Calculated properties

r2SCAN predicts that Pd_{Ga} (site 1 of 2) in Ca1 Ga4 O7 (No. 15) (doped with 12.5% palladium) has a net spin magnetic moment per cell of 1 μB and a largest local spin magnetic moment μ_spin of 0.510 μB. PET-OMat-S (machine-learned potential) gives As3 C4 P1 Ti2 V6 (No. 8) a mean atomic volume of 12.1 Å^3/atom. r2SCAN predicts that Ba_{Sr} in Ca2 Sr1 Zn2 (No. 12) (sublattice concentration 1/5) has a lattice parameter along the a axis of 4.438 angstrom, a length of lattice vector b of 16.63 angstrom, a c-axis length of 4.354 angstrom, an average nearest-neighbor distance at the 2-coordinate dopant site of 3.505 angstrom and a relative change in volume per atom of 0.958 %. BEEF-vdW predicts that a neutral Zn vacancy in Ba4Rh2AuZn (P-6m2) (32-atom cell) has an electronic density of states near the Fermi level (within about 0.4 eV) of 0.753 states/eV per atom. r²SCAN-L predicts that Pt5 Se9 Te1 (No. 1) has an electronic density of states near the Fermi level (within about 0.4 eV) of 0.268 states/eV per atom. HSE06 predicts that Si_{As} in As2 La6 P3 Se1 (No. 2) (sublattice concentration 1/6) has an electronic density of states near the Fermi level (within about 0.4 eV) of 0.153 states/eV per atom. optPBE-vdW predicts that the (001) surface of La3Bi2Te (Immm) (13.8 Å film) has a calculated band gap of 0.00 eV. r2SCAN predicts that AgAuIn2Te8 (P-1) has an E_f of -0.14 eV atom⁻¹.